Computed values

HISS gives interstitial oxygen near the 4H-SiC(1-100)/SiO2 interface (in a-SiO2, 0.1 Å from interface 2, nearest neighbours 1 C + 2 Si (q = +2) and 2 Si (q = -2)) (remark: one site in one model; a metastable level in HSE06; its rebonding leaves an atom further out short of a bond; its depth differs with its charge; the same calculation in HSE06 missed its lab check) a transition level above valence band of 4H-SiC (-1/-2) of 2.71 eV.